Computed values

According to hybrid DFT (HSE06), NaPS3 (Cc, no. 9) has a computed smallest direct gap of 3.75 eV.

According to r2SCAN+U, PbFeGaO4 (C2) has a computed E_gap of 3.3 eV.

According to r2SCAN+U, LiCr2O4 (P4_122, no. 91) has a formation energy per atom of -2.2 eV atom⁻¹.

At the r2SCAN+rVV10 level, Ca2ZrTe4 (Cmmm, no. 65) shows a formation energy per atom of -1.5 eV atom⁻¹.